Compound; Space group; Case; Functional; Remark; Result
WMo2Si6(001) slab; C222; 6.6 Å thick layer; MACE-MPA-0 (machine-learned potential); -; surface energy γ 2.02 J/m2
LaFeSi; P4/nmm; -; LDA; -; density of states within about 0.4 eV of the Fermi energy 0.908 states/eV per atom
marcasite FeTe2; Pnnm; Co substituting for Fe, 25% Co; BLYP; -; density of states within about 0.4 eV of the Fermi energy 0.548 states/eV per atom
Al5P2As3; R3m; neutral Al-on-P antisite (Al_P) (site 2 of 2), 70 atoms/cell; PBE0; -; "calculated highest occupied to lowest unoccupied eigenvalue gap 1.269 eV; total spin moment per cell 2 μ_B; maximum site-projected spin moment 0.164 μ_B"
Mo3WSe2Te6; -; sheet; GGA-PBEsol; -; mixing energy relative to isostructural W2SeTe3 and Mo2SeTe3 sheets 1.365 meV/atom
HgZnS2; Cm; neutral Zn-site vacancy (V_Zn), +0.5% biaxial epitaxial strain on (10-10) (ordered-phase indexing), 32-atom simulation cell, elemental phases as reference; GGA-PBE; doubtful: it includes the strain energy of another functional's geometry; formation energy E_f 3.21 eV
theta-alumina(100) slab; -; 17.4 Å thick layer; HSE06+D3(BJ); -; ionisation energy 8.13 eV
Ni2GeSi; P2_1/m; -; GGA-PBE; -; heat of formation -0.40 eV atom⁻¹
Na2Cd3Se2S2; Cmm2; -; PET-OMAD-S (machine-learned potential); -; bulk modulus 37 GPa
Ca2Mn3O8; C2/m; -; TPSS; doubtful: it includes the strain energy of another functional's geometry; heat of formation -2.27 eV atom⁻¹
CuInF4(100) slab; C2/m; 6.9 Å thick layer; PBE+U+D3(BJ); -; work function φ 5.80 eV
MnSb; P63/mmc; (11-20) surface, 8.0 Å film; GGA-PBE; -; "density of states within about 0.4 eV of the Fermi energy 0.582 states/eV per atom; spin polarisation of the electronic states near the Fermi level -7.16 %; maximum site-projected spin moment 3.929 μ_B"